First-principles data

According to r2SCAN on r2SCAN+rVV10 geometries, an isolated slab with 6 metal-atom layers built from bulk P21/c Hf0.5Zr0.5O2 in the (-111) orientation (Hf/Zr alternating plane by plane, clean surfaces, 2 substitutional Lu at Hf sites with 1 O vacancy in a 44 Å² lateral cell, dopants in the surface cation layer) (remark: not checked against measurements) has a solution energy of Lu taking up bixbyite Lu2O3 and giving off monoclinic HfO2 of -0.121 eV per Lu and a change in the vacuum level difference across the slab relative to the undoped slab (surface closer to the dopants minus surface farther away) of -0.88 eV.

At the PBEsol on r2SCAN+rVV10 geometries level, a freestanding rutile-type TiO2 (P42/mnm) nanosheet with (110) faces and a thickness of 6 cation layers (2×1 cell, bare, 2 Lu and 1 V_O per 38 Å² cell with Lu substituted for Ti, dopants in the outermost cation layer) (remark: not checked against measurements) shows a solution energy (taking up bixbyite Lu2O3 and giving off rutile TiO2) of 0.548 eV per Lu and a change in the vacuum level difference across the slab relative to the undoped slab (surface closer to the dopants minus surface farther away) of -0.53 eV.

According to PBEsol on r2SCAN+rVV10 geometries, an isolated slab with 6 metal-atom layers built from bulk P21/c ZrO2 in the (-111) orientation (Zr-site Lu doping at mid-thickness, 2 Lu and 1 vacant O site per 44 Å² of film, uncapped) (remark: not checked against measurements) has a solution energy of Lu taking up bixbyite Lu2O3 and giving off monoclinic ZrO2 of 0.653 eV per Lu and a magnitude of the change in the vacuum-level step ΔE_vac due to doping of 0.02 eV.

According to LDA on r2SCAN+rVV10 geometries, an isolated slab with 6 metal-atom layers built from bulk P21/c HfO2 in the (001) orientation (2×1 cell, bare, 2 Lu and 1 V_O per 53 Å² cell with Lu substituted for Hf, dopants in the outermost cation layer) (remark: not checked against measurements) has a solution energy of Lu taking up bixbyite Lu2O3 and giving off monoclinic HfO2 of -0.276 eV per Lu and a change in the vacuum level difference across the slab relative to the undoped slab (surface closer to the dopants minus surface farther away) of -0.41 eV.